Simulation summary

P63mc BeO(10-10) on P42/mnm MgF2(110), fit 2 by r²SCAN+rVV10 with HSE06 band edges → hole barrier from BeO into MgF2 2.32 eV, electron barrier from MgF2 into BeO 2.29 eV
Cc Cu2SnS3(010) on Cc Cu2GeS3(010) by r²SCAN+rVV10 with HSE06 band edges → hole barrier from Cu2SnS3 into Cu2GeS3 0.0687 eV, electron barrier from Cu2GeS3 into Cu2SnS3 -0.559 eV